Simulation summary

r2SCAN predicts that TlTaO$_3$ [I4$_1$md] has a D$_{calc}$ of 9.52 g/cc and a cohesive energy of 6.19 eV atom⁻¹.
HSE06 gives trirutile-type Li$_2$GeF$_6$ a computed direct gap E$_g$^dir of 8.81 eV, a D$_{calc}$ of 3.57 g/cc and a decomposition energy (negative if stable) of -54 meV/atom.
r2SCAN predicts that CsGaF$_3$ [Fm$\bar{3}$m] has a formation enthalpy of -2.8 eV atom⁻¹.
r2SCAN+U predicts that CsCr$_2$F$_6$ [F222] has a computed bandgap energy of 1.5 eV.
a learned potential, which relaxed it where DFT didn't predicts that Sr$_2$CoO$_4$ [C2/m] has a MLIP-relaxed volume of 14.68 Å³/atom, a formation energy of the structure optimised solely with a machine-learnt potential of -2.281 eV atom⁻¹ and an energy above the convex hull after relaxation with a machine-learned potential alone of 62 meV/atom.
r2SCAN+rVV10 predicts that RbNaO [P4/nmm] has a magnetic moment per atom of 0.0 μ_B/atom.
r2SCAN predicts that LiRaSF [P4/nmm] has a D$_{calc}$ of 5.55 g/cc, a decomposition energy (negative if stable) of 37 meV/atom and a cohesive energy of 4.40 eV atom⁻¹.
r2SCAN+rVV10 predicts that SrLa2I6 [Fmmm] (no spin) has an atomic volume of 37 Å³/atom.
r2SCAN linear response, mean field gives KFePdF6 [Pmma] a molecular-field Néel point from a linear-response calculation of 917 K.
r2SCAN+rVV10 predicts that Hg2CdZnPo4 [I-42m, #121] has an atomic volume of 36 Å³/atom.
the RPA on formation and cohesion (on PBEsol's orbitals) predicts that SiN [Cmc21] has a formation energy in the random phase approximation of -0.87 eV atom⁻¹ and an E$_{coh}$ (RPA) of 5.45 eV atom⁻¹.
r2SCAN gives Zr2Sb [I4/mmm] a formation enthalpy of -0.7 eV atom⁻¹.